First-principles data

[HSE] trigonal SrAl₂Ge₂O₈ (space group P3̄, #147): E_f = -2.55 eV atom⁻¹
[revTPSS] trigonal Sn₂TeS₆ (space group P3̄1m, #162) (remark: doubtful: it includes the strain energy of another functional's geometry): E_f = -0.29 eV atom⁻¹
[HSE] orthorhombic V-Ni compound VNi₅ (space group Cmmm, #65), (100) slab, slab thickness = 5.2 Å: calculated electronic band gap = 0.00 eV
[PET-OMat-S (machine-learned potential)] trigonal Mo₂V₂S₅Te₃ (space group P3m1, #156), Bi_Te center (site 1 of 3), on 1 of 9 sublattice sites (remark: doubtful: it includes the strain energy of another functional's geometry): substitutional energy = 1.01 eV
[BEEF-vdW] orthorhombic Rh-Pt compound Rh₂Pt (space group Pnma, #62): N(E) within ~0.4 eV of EF = 1.610 states/eV per atom
[PET-OMAD-S (machine-learned potential)] trigonal rubidium tin indium chloride RbSnInCl₆ (space group P312, #149): volume = 33.2 A^3/atom
[GGA-PBEsol] orthorhombic Sr-Ag-In-Ga compound SrAg₂InGa (space group Imm2, #44), (010) slab, slab thickness = 8.9 Å: calculated electronic band gap = 0.00 eV
[PBEsol+DMFT] MnCu3Te4 (space group P-43m): largest paramagnetic-state d-shell local moment at long times = 3.511 μB, instantaneous d-shell moment (maximum over sites) = 3.698 μB